Crystal  Space group  Theory  Remark  Result
Fr2Ga2Bi2O  C2/m  AM05  -  atomic volume 33 Å3/atom
AgCuCdSiSe₄  I-4, tetragonal  DFT (PBEsol)  -  atomic volume 23 Å3/atom
V₂GaC  R-3m, rhombohedral  DFT (PBEsol)  -  density of states within about 0.2 eV of the Fermi energy 0.598 states/eV per atom; ⟨vF⟩ 3.252 10⁵ m/s; arithmetic mean of the Voigt and Reuss shear moduli 97.51 GPa; Hill Young's modulus EH 247.9 GPa; unscreened plasma energy averaged over polarisation directions 4.056 eV; intraband plasma energy for polarisation parallel to the basal plane 3.994 eV
CuBrCl  P2₁/m, monoclinic  rVV10+SOC  -  density of states within about 0.2 eV of the Fermi energy 0.732 states/eV per atom; highest atom-resolved orbital moment mL in absolute value 0.004 μB
CsLiS  R-3m, rhombohedral  DFT (PBEsol)  -  B0 6 GPa
MgTaN2  I41/amd  DFT (PBEsol)  -  atomic volume 10 Å3/atom
Rb₂MgZnSTe₂  Cm, monoclinic  TASK  -  calculated energy band gap 3.5 eV
SnTeHBr  R3m, rhombohedral  r2SCAN+D3(BJ)  -  wavenumber of the lowest-lying optical phonon at the Brillouin zone centre (negative if imaginary) 23.16 1/cm
Zr6BSi2  P-62m  OFR2  -  atomic volume 18 Å3/atom
BaZnCd₃  I4mm, tetragonal  PET-OMat-S (machine-learned potential)  -  C44 15.16 GPa; Hill-averaged Poisson ratio 0.366; longitudinal acoustic velocity (polycrystalline average) 2.677 km/s; S-wave velocity of the polycrystalline material 1.230 km/s; elastic-constant Debye temperature TD 136.3 K
Hf₃TiRh₄Sb₄  P-43m, cubic  r2SCAN meta-GGA  -  electron band mass 0.67 mₑ
WVS₂Se₂  P3m1, trigonal  mBEEF  -  density of states within about 0.2 eV of the Fermi energy 0.108 states/eV per atom; spin polarization near the Fermi level -18.56 %; largest local spin magnetic moment μ_spin 1.189 μB
In₄AlP₃N₂  Cm, monoclinic  r2SCAN meta-GGA  -  formation energy -0.3 eV/atom
Ir₂Si₃  P-3m1, trigonal  DFT (PBEsol)  -  calculated energy band gap 0.0 eV
GeSiC  Imm2, orthorhombic  rMS-RPBEl  -  formation energy 0.4 eV/atom
CsIrS2  R-3m  TPSS  doubtful  density of states within about 0.2 eV of the Fermi energy 0.526 states/eV per atom